Simulation summary

## tetragonal Bi₂Sr₅O₂ [P4/mmm]
r2SCAN+rVV10 results
bulk modulus B0: 48 GPa

## delafossite CuRhO2 [R-3m]
r2SCAN+U results
bulk modulus B0: 180 GPa

## orthorhombic Ga₂InN₃ [Imm2]
r2SCAN+rVV10 results
bulk modulus B0: 178 GPa

## Ga3AlN4 [I-42m]
r²SCAN results
bulk modulus B0: 200 GPa

## tetragonal DyKF₄ [P4/mmm]
r²SCAN results
bulk modulus B0: 73 GPa

## cubic Au₃Ac₃As₄ [I4̄3d]
r²SCAN results
bulk modulus B0: 78 GPa

## monoclinic ScAsTe₃ [C2/m]
r2SCAN+rVV10 results
bulk modulus B0: 28 GPa

## Mg4B6O12S [I-43m]
r²SCAN results
bulk modulus B0: 176 GPa